Simulation summary

Sc₅In₂N₇ (R-3m), (0001) biaxial strain, ε = +1.5% | PET-OMat-S (machine-learned potential) | E_strain 6.842 meV per atom | mean biaxial stress (tension positive) 5.988 GPa
Mn₃Co₂Ni (P4/mmm), (001) biaxial strain, ε = -1.6% | PET-OMat-S (machine-learned potential) | E_strain 4.146 meV per atom | mean biaxial stress (tension positive) -3.448 GPa
ordered Ga₀.₇₅Al₀.₂₅Sb (R3m), sheared by +1.12% between the [0001] and [1-100] axes | LDA | E_strain 0.317 meV per atom | shear stress component 0.324 GPa
ordered Hf₀.₈Zr₀.₂Se₂, two-dimensional structure, ε_biax = +2.4% in plane | r2SCAN | E_strain 12.42 meV per atom | mean normal membrane stress (tension positive) 1.962 N/m
ZrTaC2 (R-3m), -1% uniaxial strain along [0001] | MACE-MPA-0 (machine-learned potential) | E_strain 1.861 meV per atom | uniaxial stress (tension positive) -4.960 GPa
ordered Si₀.₅Ge₀.₅ (R-3m), (0001) biaxial strain, ε = +0.75% | Tersoff (force field) | E_strain 1.476 meV per atom | mean biaxial stress (tension positive) 1.468 GPa
Ta₅NbC₆ (Pmmm), (001) biaxial strain, ε = -1.5% | PET-MAD-S 1.6 (machine-learned potential) | E_strain 7.347 meV per atom | mean biaxial stress (tension positive) -7.288 GPa
SnPbS₂ (P4/mmm), sheared by +4.5% between the [110] and [001] axes | MACE-MPA-0 (machine-learned potential) | E_strain 2.268 meV per atom | shear stress component 0.620 GPa
Sn2Ge3SSe4 (Cm), -1% biaxial strain in the (001) plane | PBEsol | E_strain 1.948 meV per atom | mean biaxial stress (tension positive) -1.285 GPa
In₂NAs (R3m), -1% uniaxial deformation along [0001] | MACE-MPA-0 (machine-learned potential) | E_strain 0.692 meV per atom | uniaxial stress (tension positive) -0.982 GPa
Zr₄CN₃ (Pm-3m), (001) biaxial strain, ε = -1.5% | PBEsol (remark: doubtful) | E_strain 11.69 meV per atom
MnFeNi6 (P4/mmm), +1.2% biaxial strain in the (001) plane | PET-OMat-S (machine-learned potential) | E_strain 2.166 meV per atom | mean biaxial stress (tension positive) 2.514 GPa
HfZrO4 (P-4m2), -2% biaxial strain in the (001) plane | RPBE | E_strain 16.00 meV per atom | mean biaxial stress (tension positive) -10.98 GPa
MgGeSn₂N₄ (C2), sheared by +1.5% between the [001] and [010] axes | r2SCAN+rVV10 | E_strain 0.424 meV per atom | shear stress component 0.609 GPa
ordered WVS₂.₅Te₁.₅ (Cm), (100) biaxial strain, ε = -1.2% | PBE+D3(BJ) | E_strain 3.634 meV per atom | mean biaxial stress (tension positive) -1.843 GPa
LiCuBr₂, two-dimensional structure, uniaxial ΔL/L0 = -1% along the in-plane direction orthogonal to a shortest lattice vector | MACE-MPA-0 (machine-learned potential) | E_strain 0.243 meV per atom | in-plane uniaxial stress (+ tensile, − compressive) -0.174 N/m